| crystal | case | method | remark | log10 of the uptake rate on TiN(100) over that on Si₃N₄ at 150 °C | log10 of the uptake rate on TiN(100) over that on Si₃N₄ at 250 °C | log10 of the uptake rate on TiN(100) over that on Si₃N₄ at 350 °C |
|---|---|---|---|---|---|---|
| bare TiN(100) substrate compared with an amorphous Si₃N₄ substrate exposing 4.3 NH₂ and 4.3 NH sites per nm² | initial uptake of bis(cyclopentadienyl)ruthenium after the inhibitor pyridine (100 Pa; a full layer wherever it stays), at 10 Pa precursor | transition-state theory on rev-vdW-DF2//r2SCAN+rVV10 (no better than guessing on published processes) | this method missed its lab check on sticking probabilities; first steps on ideal surfaces, not a film's selectivity; one patch of a glass that a learned potential made; the slab has a lower form; this approach missed its lab check on selectivity; uptake on TiN(100) may be too low | -21.8 | -17.5 | -14.5 |